Crystal	Space group	System	Method	Result
Sr5PbSe6	P-31m	-	GAM	single-crystal elastic constant C13 17.81 GPa; single-crystal elastic constant C33 85.13 GPa; single-crystal elastic constant C44 21.89 GPa; ν_VRH 0.246; longitudinal sound speed in the polycrystalline material 3.781 km s⁻¹; S-wave velocity of the polycrystalline material 2.195 km s⁻¹
wolframite-type gallium orthotantalate	P2/c	+3% biaxial strain in the (001) plane, other dimensions held	SG4	average electron effective mass 0.91 m_e
trigonal Ir₃Si₂	P3̄m1	+2% biaxial strain in the (0001) plane	vdW-DF3-opt1	electronic density of states near the Fermi level (within about 0.2 eV) 0.207 states/eV per atom; strain energy 11.14 meV atom⁻¹; average of the two in-plane principal stresses (tension taken as positive) 6.433 GPa
tetragonal NiY₅Se₄	I4/m	-	DFT-PBEsol	unit cell dimension a 8.937 Å; length of lattice vector c 5.709 Å; mass per unit volume 5.965 g/cm3; mean nearest-neighbour (NN) spacing 2.756 Å